Calculated properties

[r²SCAN] monoclinic Zr6MoWN12 [Cm], uniaxially strained by +0.5% along [010]: computed VBM–CBM gap = 1.9 eV
[TPSS] tetragonal Cu2HgSiS4 [I-42m]: computed VBM–CBM gap = 0.5 eV
[HSE06] monoclinic Cd4Zn2S3Te3 [Cm], biaxial ε∥ = +0.5%, (001) plane: computed VBM–CBM gap = 1.0 eV
[LDA] triclinic Ag2Zn2AlGaSe6 [P1] (remark: doubtful: the gap is so narrow that the bands may be crossed or inverted): computed VBM–CBM gap = 0.1 eV
[HSE06] monoclinic K3NaAu2As2 [Pm]: computed VBM–CBM gap = 1.3 eV
[DD-RSH-CAM] monoclinic CaTiGe2O7 [C2]: computed VBM–CBM gap = 6.8 eV
[evGW@r2SCAN] monoclinic C8H10N2 [P21/c], at 8 GPa: computed VBM–CBM gap = 9.1 eV
[r2SCAN+rVV10] rhombohedral SiAsH6F [R3m]: computed VBM–CBM gap = 5.0 eV
[r2SCAN+D3(BJ)-ATM] monoclinic C10H8P3O6V [C2]: computed VBM–CBM gap = 0.7 eV
[RS-DDH] tetragonal KLaBr4 [P4/mmm]: computed VBM–CBM gap = 5.2 eV
[HSE06] tetragonal pentaniobium trisilicide [I4/mcm], biaxial ε∥ = -2.4%, (110) plane: computed VBM–CBM gap = 0.0 eV; vs expt.: unstrained Nb5Si3 (I4/mcm): band gap = 0 eV (metallic, no gap)
[MS-B86bl] Au2CuAlTe4 [Fmm2]: computed VBM–CBM gap = 0.0 eV